DFT results

We ran DFT-PBEsol on a BaZrO3-based perovskite alloy with 1 La on the Ba sublattice and 1 N on the O sublattice per 8 formula units (lowest-energy config. found, stress σ = 0, s.g. P1) (remark: not checked against measurements) and found that its softest optical mode frequency at Γ (40 atoms per cell, LO-TO splitting not included) is 38 1/cm and its Gamma-point frequency of the top optical branch (40-atom cell, nonanalytic term omitted) is 800 1/cm. When perovskite BaZrO3 with 2 In substituting for Zr and 1 O vacancy per 8 formula units (stress-free orthorhombic cell (Pmm2), most stable ordering examined) is calculated with DFT-PBEsol (remark: not checked against measurements), the softest optical mode frequency at Γ (39 atoms per cell, LO-TO splitting not included) is 41 1/cm and the Gamma-point frequency of the top optical branch (39-atom cell, nonanalytic term omitted) is 778 1/cm. We ran DFT-PBEsol on TiO2 (anatase, 16 f.u.) with Ti partially replaced by 1 Mg and 1 W (stress-free orthorhombic cell (Pmm2), most stable ordering examined) (remark: not checked against measurements) and found that its softest optical mode frequency at Γ (48 atoms per cell, LO-TO splitting not included) is 58 1/cm and its Gamma-point frequency of the top optical branch (48-atom cell, nonanalytic term omitted) is 871 1/cm. We ran DFT-PBEsol on a perovskite cell of 8 BaTiO3 units with 1 of its titanium atoms replaced by cerium (sp. gr. R3m, zero applied stress) (remark: not checked against measurements) and found that its softest optical mode frequency at Γ (40 atoms per cell, LO-TO splitting not included) is 80 1/cm and its Gamma-point frequency of the top optical branch (40-atom cell, nonanalytic term omitted) is 793 1/cm.